Calculated properties

1. the gas-phase dissociative ionization e⁻ + AuF3 → AuF2⁺ + F + 2 e⁻: PBE0-D3(BJ)//ωB97X-D3(BJ) (remark: not checked against measurements) 0 K thermochemical threshold energy 13.60 eV
2. gas-phase dissociative ionization e⁻ + CrCp2 → CrCp⁺ + Cp + 2 e⁻: B2GP-PLYP-D3(BJ)//ωB97X-D3(BJ) (remark: not checked against measurements) 0 K thermochemical threshold energy 10.27 eV
3. gas-phase negative ion formation via e⁻ + SnH(NH2)3 → Sn(NH2)3 + H⁻: B2GP-PLYP-D3(BJ)//ωB97X-D3(BJ) (remark: not checked against measurements) 0 K thermochemical threshold energy 2.37 eV
4. Cl atom elimination upon electron attachment to isolated AgCl(PH3) yielding Ag(PH3)⁻ as fragments held weakly together: PBE0-D3(BJ)//ωB97X-D3(BJ) (remark: not checked against measurements) 0 K thermochemical threshold energy 3.16 eV
5. Br atom elimination from MoBr2(CO)2 upon gas-phase electron capture to leave the MoBr(CO)2⁻ anion: PBE0-D3(BJ)//ωB97X-D3(BJ) (remark: not checked against measurements) 0 K thermochemical threshold energy 0.98 eV
6. gas-phase dissociative electron attachment e⁻ + CH3C≡CH → C2H⁻ + CH3, parent molecule: propyne: CCSD(T)//ωB97X-D3(BJ) (remark: not checked against measurements) 0 K thermochemical threshold energy 2.40 eV
7. the gas-phase dissociative ionization e⁻ + CCl3Br → CCl2Br + Cl⁺ + 2 e⁻: ωB97M-V//ωB97X-D3(BJ) 0 K thermochemical threshold energy 15.92 eV
8. ion-pair production in the gas phase (e + CF2I2 → CF2I⁺ + I⁻ + e): r²SCAN-D4//ωB97X-D3(BJ) (remark: not checked against measurements) 0 K thermochemical threshold energy 7.04 eV
9. gas-phase dissociative ionization e⁻ + ScCl3(NHMe2) → ScCl2(NHMe2)⁺ + Cl + 2 e⁻: B2GP-PLYP-D3(BJ)//ωB97X-D3(BJ) (remark: not checked against measurements) 0 K thermochemical threshold energy 11.37 eV
10. gas-phase dissociative electron attachment e⁻ + Ni(EtCp) → Ni⁻ + EtCp: PBE0-D3(BJ)//ωB97X-D3(BJ) (remark: not checked against measurements) 0 K thermochemical threshold energy 1.56 eV
11. gas-phase dissociative electron attachment e⁻ + LaCp → La + Cp⁻: B2GP-PLYP-D3(BJ)//ωB97X-D3(BJ) (remark: not checked against measurements; a ground state's spin is unsure; spin-contaminated; an atom's spin-orbit lowering may be too small) 0 K thermochemical threshold energy 2.45 eV
12. La(OH)2⁻ formation through loss of neutral OH in DEA to gaseous La(OH)3: PBE0-D3(BJ)//ωB97X-D3(BJ) (remark: not checked against measurements) 0 K thermochemical threshold energy 4.49 eV